Simulation summary

We ran rev-vdW-DF2 on the reaction Co(tmeda)Cl2* + Si* → Co(tmeda)Cl* + SiCl* on Co/Si-terminated CoSi(100) (tmeda: tetramethylethylenediamine) (remark: this method missed its lab check) and found that its ΔE‡ from the separately adsorbed reactants is 0.37 eV.
When an O atom (bonded to 2 In and 1 Ga; 3.56 Å from the defect) at an O vacancy (charge 0; the missing O was bonded to 2 In and 1 Ga; nearest metals Ga at 1.6 Å, In at 2.0 Å, In at 2.6 Å, In at 2.9 Å and In at 3.7 Å) in non-crystalline In-Ga oxide of metal composition In:Ga = 3:1 is calculated with r²SCAN (remark: such values missed their lab check; a learned potential made the glass), the ¹⁷O quadrupole coupling C_Q (eQV_zz/h) is 5.43 MHz and the asymmetry parameter of the nuclear quadrupole interaction is 0.38.
We ran r²SCAN on r²SCAN+rVV10 geometries on a C atom (in C6H15O3Si; bonded to 2 H, O and C; one of 2 alike) of reacted Si(OEt)4 (split into C6H15O3Si (on Si) and C2H5O (on Si)) on bare Si(100) in the p(2×2) buckled-dimer reconstruction (coverage 0.85 per nm²) (remark: other products may be lower; less sure, as electrons probably drifted into a level that the hole pulls down) and found that its Q_Bader of C (final state, incl. core-hole charge) is -0.55 e and its extra electrons in the adsorbate's Bader volumes with the core hole relative to the ground state (overestimate of charge transfer) is 0.19.
We ran r²SCAN on a two-dimensional SnSe monolayer with the SnS-type lattice (at -4% biaxial strain, in a form with no polar shift, on the polar form's lattice) (remark: not checked against measurements) and found that its total-energy difference E − E(polar) is 53.62 meV per 4-atom cell.